Q: What does MACE-MPA-0 (machine-learned potential) give for Ga2LaO6Y (No. 155) (remark: doubtful: the cell and its end members may not have kept one structure)?
A: The enthalpy of mixing ΔH_mix from the R-3c end members GaLaO3 and GaYO3 is 3.899 meV per atom.